Calculations on PbHg2Sn2S5 in I4/mmm with DFT-PBEsol yield a calculated band gap of 0.0 eV.